DFT results

r2SCAN run on LaMg3Sn2 in No. 12 finished: R at λ = 450 nm = 59 %, R at λ = 550 nm = 55 %, R at λ = 633 nm = 53 %, R at λ = 650 nm = 53 %